First-principles data

formula; space group; system; method; result
tantalum tungsten carbide (TaWC₂); C2/m; +1.5% [001]/[010] shear strain; DFT-PBEsol; "density of states within about 0.4 eV of the Fermi level 0.386 states/eV per atom; energy relative to the unstrained cell 0.691 meV/atom; shear stress 1.721 GPa"
pyrite-type PtSb₂; Pa3̄; -; DFT (LDA); density of states within about 0.4 eV of the Fermi level 0.168 states/eV per atom